Calculated properties

According to r²SCAN+U, KLi3Ni4F12 (No. 204) has a formation enthalpy of -2.64 eV atom⁻¹.